HSE06-D3(BJ)//r²SCAN+rVV10 gives the reaction BH3(g) → BH2* + H* (dissociative adsorption) at neighbouring atoms of two dimers in one row (bare Ge and bare Ge) on clean Si(001)-2x1 (surface supercell of 2.36 nm²) (remark: not checked against measurements) an adsorption energy before reaction (negative if bound) of -1.84 eV, a reaction energy (from the separated reactants to the product) of -1.07 eV and a reaction energy (from the separated reactants to the product, at the best site found) of -1.94 eV. HSE06-D3(BJ)//r²SCAN+rVV10 with a ωB97M-V cluster correction gives the etch step (*O)SiF3 + H2S(g) → *OH + SiF3(SH)(g) (H2S breaking the last Si-O back bond; once the site has reacted with 2 HF) on amorphous SiO2 with a surface OH concentration of 4.1 × 10¹⁴ cm⁻² (four-coordinate Si site, Si-F = 1.56/1.57/1.57 Å and Si-O = 1.60 Å in the initial state, 1.60 Å bond dissociates, 1.45 nm² periodic cell) (remark: not checked against measurements; one patch of a glass that a learned potential made; one site of one small amorphous model; the surface is metastable, as it has a lower form) an adsorption energy before reaction (negative if bound) of -0.43 eV, a reaction energy (from the separated reactants to the separated products) of 0.95 eV and a reaction energy (from the separated reactants to the adsorbed products, before desorption) of 0.41 eV. r²SCAN+rVV10 gives the reaction SiH2Cl2(g) → SiH2Cl* + Cl* (dissociative adsorption) at two neighbouring top atoms (bare Si and bare Si) on otherwise H-terminated Si(111) (surface supercell of 1.15 nm²) (remark: not checked against measurements) an adsorption energy before reaction (negative if bound) of -0.32 eV and a reaction energy (from the separated reactants to the product) of -2.52 eV. ωB97M-V//r²SCAN+rVV10 predicts that the ligand transfer O* + NbCl5 → O-NbCl4* + Cl*, which hands Cl to a top Hf atom (originally bonded to 6 O) on clean monoclinic HfO2(-111) surface (cell area 1.31 nm²) (remark: not checked against measurements) has an adsorption energy before reaction (negative if bound) of -3.67 eV, a reaction energy (from the separated reactants to the product) of -3.97 eV and a reaction energy (from the separated reactants to the product, at the best site found) of -4.23 eV. RPBE//r²SCAN+rVV10 predicts that the ligand transfer O* + SF4 → O-SF3* + F*, which hands F to a top Zn atom (originally bonded to 3 O) on adsorbate-free wurtzite ZnO(10-10) (cell area 1.34 nm²) (remark: not checked against measurements) has an adsorption energy before reaction (negative if bound) of -0.46 eV and a reaction energy (from the separated reactants to the product) of -0.48 eV. ωB97M-V//r²SCAN+rVV10 predicts that the ligand transfer F* + SiCl4 → Cl* + SiFCl3, which hands Cl to a top Si atom (originally bonded to 3 N and 1 F) on β-phase Si3N4(0001) with surface densities of 6.0 nm⁻² for fluorine and 6.0 nm⁻² for NH (cell area 1.50 nm²) (remark: not checked against measurements) has an adsorption energy before reaction (negative if bound) of -0.42 eV, a reaction energy (from the separated reactants to the separated products) of 0.08 eV, a reaction energy (from the separated reactants to the adsorbed products, before desorption) of -0.37 eV and a desorption energy of the gaseous product of 0.46 eV. HSE06-D3(BJ)//r²SCAN+rVV10 predicts that the reaction C2H4(g) → C2H4* (addition to dangling bonds; one C atom bonds to the bare site) at a bare C atom at a step's edge on 4H-SiC(0001) with single-bilayer steps and hydrogen passivation everywhere but the reaction site (co-adsorbed H on an adjacent C, slab supercell with 2.62 nm² surface area per side) (remark: not checked against measurements) has an adsorption energy before reaction (negative if bound) of -0.31 eV and a reaction energy (from the separated reactants to the product) of -0.68 eV. r²SCAN+rVV10 gives the reaction SiH3CH3(g) → SiH2CH3* + H* (dissociative adsorption) at the two atoms of one dimer (bare Si and bare Si) on clean Si(001)-2×1 having a lone arsenic atom in the subsurface position just under the site (surface supercell of 2.36 nm²) (remark: not checked against measurements; its electronic state is in doubt) an adsorption energy before reaction (negative if bound) of -0.56 eV. RPBE//r²SCAN+rVV10 gives the etch step *Ru + *OH + HCl(g) → *Ru-Cl + H2O(g) (HCl turning OH into H2O; once the site has reacted with 1 HCl) on Ru(0001), with a quarter layer of O in hcp hollows (2×2) (cell area 1.01 nm²) (remark: not checked against measurements) an adsorption energy before reaction (negative if bound) of 0.07 eV, a reaction energy (from the separated reactants to the separated products) of -1.22 eV, a reaction energy (from the separated reactants to the separated products, at the best site found) of -1.47 eV and a reaction energy (from the separated reactants to the adsorbed products, before desorption) of -1.05 eV. r²SCAN+rVV10 predicts that the reaction AsH2C(CH3)3(g) → AsHC(CH3)3* + H* (dissociative adsorption; AsHC(CH3)3 goes to the In atom and H to the P atom) at two bonded surface atoms (bare In and bare P) on clean InP(110) (1.47 nm² cell) (remark: not checked against measurements) has an adsorption energy before reaction (negative if bound) of -1.01 eV and a reaction energy (from the separated reactants to the product) of -1.14 eV. ωB97M-V//r²SCAN+rVV10 predicts that the reaction H2(g) + Cl* → H* + HCl(g) (exchange with a surface group; the two bonds swap partners) at a surface Ge atom on Cl-covered Ge(110) (1.36 nm² cell) (remark: not checked against measurements; includes the strain of a crowded layer) has an adsorption energy before reaction (negative if bound) of -0.06 eV, a reaction energy (from the separated reactants to the separated products) of 0.11 eV, a reaction energy (from the separated reactants to the adsorbed products, before desorption) of -0.09 eV and a desorption energy of the gaseous product of 0.19 eV.